First-principles data

ZrTiSi2 (100) in No. 31, 3.7 Å film
functional: PET-OMAD-S (machine-learned potential)
γ_surf: 2.09 J/m²

Co2AgCu4 (100) in No. 12, 5.3 Å film
functional: GGA-PBE
γ_surf: 1.71 J/m²

HfPtSi2 (100) in No. 31, 4.1 Å film
functional: GGA-PBEsol
remark: doubtful: it includes the strain energy of another functional's geometry
γ_surf: 1.45 J/m²

Na2LiN3O6 in Imm2, (010) surface, 5.1 Å film
functional: GGA-PBEsol
γ_surf: 0.21 J/m²

CaF2-type nickel disilicide (110), 17.3 Å film
functional: GGA-PBEsol
remark: doubtful: it includes the strain energy of another functional's geometry
γ_surf: 1.38 J/m²

Cd2ZnSeTe2 (010) in No. 44, 6.6 Å film
functional: PET-OMat-S (machine-learned potential)
γ_surf: 0.24 J/m²

WOS (100) in No. 65, 10.4 Å film
functional: GGA-PBEsol
γ_surf: 1.06 J/m²

trigonal tellurium (0001) in No. 152, 6.0 Å film
functional: CHGNet 0.3.0+D3(BJ) (machine-learned potential)
γ_surf: 0.35 J/m²